First-principles data

At the a fit to the RPA's screening (on r2SCAN's bands) level, MgN₂Th in Imma, #74 shows an inverse range of the screening of 1.35 Å⁻¹.
According to r2SCAN+D4, AsH₂LiO₄ in C2, #5 has a formation energy of -1.46 eV per atom.